{"formula": "Hf2Ni12Si7", "sg": "#147", "xc": "HSE06 hybrid DFT", "computed band gap Eg [eV]": 0.00}
{"formula": "Sc6S2Se2Te5", "sg": "#12", "case": "at 0.5 GPa", "xc": "rev-vdW-DF2", "computed band gap Eg [eV]": 0.31}
{"formula": "Y3Ta2N5O2", "sg": "#139", "xc": "HSE06 hybrid DFT", "computed band gap Eg [eV]": 1.26}
{"formula": "ordered K1.75Na0.25O", "sg": "#44", "xc": "HSE06 hybrid DFT", "computed band gap Eg [eV]": 1.94}
{"formula": "TiCuAl", "sg": "Imma", "xc": "HSE06 hybrid DFT", "computed band gap Eg [eV]": 0.00}
{"formula": "Rh4Pd5", "sg": "#139", "xc": "DFT (PBEsol)", "computed band gap Eg [eV]": 0.00}
{"formula": "Cd4TaNbO9", "sg": "P3c1", "xc": "HSE06 hybrid DFT", "computed band gap Eg [eV]": 3.86}
{"formula": "RbHgBr3", "sg": "Pm-3m", "xc": "r2SCAN meta-GGA", "computed band gap Eg [eV]": 0.00}
{"formula": "fluorite-type PtSn2", "sg": "Fm-3m", "case": "+1.5% biaxial strain in the (111) plane", "xc": "GW (G0W0 from PBE)", "computed band gap Eg [eV]": 0.00}
{"formula": "FeCuSbAsO6", "sg": "#146", "xc": "r2SCAN meta-GGA", "remark": "doubtful: the gap is so narrow that the bands may be crossed or inverted", "computed band gap Eg [eV]": 0.10}
{"formula": "Zr3TaSi2", "sg": "#164", "xc": "r2SCAN meta-GGA", "computed band gap Eg [eV]": 0.00}
{"formula": "Cs2PdH6", "sg": "#225", "xc": "HSE06 hybrid DFT", "computed band gap Eg [eV]": 4.42}